- RuOF4* on O-precovered Ru(0001), 9.8 O nm⁻², 1.02 nm² surface supercell: rev-vdW-DF2 (remark: the layer rearranges into a higher form than its reference, and a lower one may exist) total net Bader charge summed over the adsorbate atoms -1.37 e, adsorption-induced work function shift Δφ 1.03 eV, maximum harmonic vibrational wavenumber of the adsorbate 628 cm^-1